{"compound": "Rb2NbMnF6", "space_group": "Fm-3m", "method": "PBEsol+SOC", "calculated bandgap [eV]": 0.36}
{"compound": "trigonal AlGa₃S₄F₄", "space_group": "P3m1", "method": "DFT-LDA", "calculated bandgap [eV]": 3.26}
{"compound": "rhombohedral MgHfO₃", "space_group": "R3c", "system": "on the lattice of MgTiO3", "method": "r2SCANh", "calculated bandgap [eV]": 7.01}
{"compound": "BaNiSe3", "space_group": "P63/mmc", "method": "HSE06 hybrid DFT", "calculated bandgap [eV]": 0.00}
{"compound": "WNi3", "space_group": "Pm-3n", "method": "MS1", "calculated bandgap [eV]": 0.00}
{"compound": "monoclinic MgPb₄S₄Se", "space_group": "C2/m", "method": "LC-ωPBE+SOC", "calculated bandgap [eV]": 4.37}
{"compound": "tetragonal InB₄N₅", "space_group": "I4̄m2", "method": "GGA-PBEsol", "calculated bandgap [eV]": 1.47}
{"compound": "trigonal Cs₂AgRhH₆", "space_group": "P3̄m1", "method": "r2SCAN meta-GGA", "calculated bandgap [eV]": 3.02}